Computed values

Q: What does r2SCAN give for Si4C3Ge (space group R3m) (remark: doubtful: it includes the strain energy of another functional's geometry)?
A: The energy of formation is 0.03 eV per atom.

Q: What does PET-OMat-S (machine-learned potential) give for an atomically thin sheet of HfMoSe2Te2?
A: The energy of formation is -0.62 eV per atom.

Q: What does LDA give for HfPtS4 (space group P2/m)?
A: The energy of formation is -1.12 eV per atom.

Task: estimate the r2SCAN result for Pt2Ni2SiGe3 (space group Pm) (remark: doubtful: it includes the strain energy of another functional's geometry).
Answer: energy of formation -0.43 eV per atom

Task: estimate the PBEsol result for Cs2PdI6 (space group I4/mmm).
Answer: energy of formation -1.02 eV per atom

Q: What does rVV10 give for AlGaAs2 (space group P-3m1)?
A: The energy of formation is -0.03 eV per atom.

Q: What does SevenNet-0 (machine-learned potential) give for MgCdZn2Se4 (space group Cm)?
A: The energy of formation is -0.82 eV per atom.

Task: estimate the PET-OMAD-S+D3(BJ) (machine-learned potential) result for Hg3S2Se (space group C2).
Answer: energy of formation -0.23 eV per atom

Q: What does WC give for TaNbVN3 (space group Amm2) (remark: doubtful: it includes the strain energy of another functional's geometry)?
A: The energy of formation is -1.27 eV per atom.

Task: estimate the MACE-MPA-0 (machine-learned potential) result for GeZrTi2O8 (space group P-4m2).
Answer: energy of formation -2.73 eV per atom

Q: What does r2SCAN give for Cd7Sn (space group P4/mmm)?
A: The energy of formation is 0.06 eV per atom.

Task: estimate the MS2 result for SnCoO2 (space group Pmmm) (remark: doubtful: it includes the strain energy of another functional's geometry).
Answer: energy of formation -0.85 eV per atom

Task: estimate the PBE result for Cr9FeB6 (space group I4/m).
Answer: energy of formation -0.41 eV per atom

Q: What does PBE give for lead(II) zirconate (PbZrO3) (space group P4mm)?
A: The energy of formation is -2.61 eV per atom.

Q: What does PBE give for La3Cr3Bi4 (space group I-4)?
A: The energy of formation is -0.23 eV per atom.

Q: What does r2SCAN give for Rh3Pb2S2 (space group R-3m)?
A: The energy of formation is -0.47 eV per atom.